Q: What does HSE06+D3(BJ) give for a sheet of PtPdSe4 in C2/m (1 layer) (remark: doubtful: this k-mesh is coarse for a metal)?
A: The ionization energy is 5.93 eV.

Q: What does rVV10 give for a sheet of InSe2 in C2/m (1 layer)?
A: The ionization energy is 5.66 eV.